Simulation summary

According to HSE06 hybrid DFT, interstitial O next to interstitial O in HfO2 (Pca21) (charge -1, spin 1/2, about C1 symmetry, nucleus: Hf with 8 O at 2.03 to 2.29 Å, 4.29 Å from the atom with the most spin) (remark: this charge is never the stable one; the electron may be partly the host's own) has a N↑ − N↓ in the atom's Voronoi cell of 0.016 electrons, a net p-electron spin within the atom's projector augmented-wave sphere of 0.002 electrons and a d-orbital spin population in the atom's PAW sphere of 0.013 electrons.
According to PBEsol on HSE06 geometries, Re on Si's site in 4H-SiC (P63mc) (4H polytype, charge +2, spin 1/2, on the quasi-cubic site of Si, about C1 symmetry, nucleus: Si with 4 C at 1.87 to 1.94 Å, 3.18 Å from the atom with the most spin) has a N↑ − N↓ in the atom's Voronoi cell of 0.015 electrons.
According to DD-PBE0 on HSE06 geometries, an Al–Al defect pair (Al_Hf–Al_Hf) in HfZrO4 (Pc, no. 7) (polar orthorhombic phase, Hf and Zr in alternate (001) planes, charge -1, spin 1/2, about C1 symmetry, nucleus: Hf with 7 O at 2.05 to 2.31 Å, 3.61 Å from the atom with the most spin) (remark: this charge is never the stable one) has a N↑ − N↓ in the atom's Voronoi cell of 0.001 electrons.